First-principles data

MACE-MPA-0 (machine-learned potential) run on Ir₅Co (space group P-62m), (10-10) face, film 12.1 angstroms in thickness (remark: not the ground state) finished: surface energy γ = 2.83 J/m^2
AM05 run on HfTiGe₄ (space group Amm2), (010) face, film 3.7 angstroms in thickness finished: average DOS within approximately ±0.2 eV of the Fermi level = 0.889 states/eV per atom
PBEsol run on TiAuIn (space group Cmcm) finished: incompressibility = 130 GPa
r2SCAN run on MgAgBi (space group P4/nmm), (001) face, film 6.9 angstroms in thickness finished: vacuum work function = 3.61 eV
vdW-DF2 run on zirconium(II) iodide (ZrI₂), neutral iodine monovacancy (V_I) (site 2 of 2) in a sheet, supercell size: 36 atoms finished: electron affinity χ = 4.05 eV
HSE06 run on InGaAlP₃ (space group Pm) finished: calculated widest gap in the density of states around EF = 2.184 eV, calculated HOMO-LUMO gap = 2.184 eV
r2SCAN run on SrPd₂Al (space group P6₃/mmc), neutral aluminum monovacancy (V_Al), 32-atom supercell, elemental reference states (remark: doubtful) finished: energy of formation = 2.50 eV
r2SCAN run on Sr₃ZnTaNbO₉ (space group P3m1) finished: formation energy per atom = -3.09 eV/atom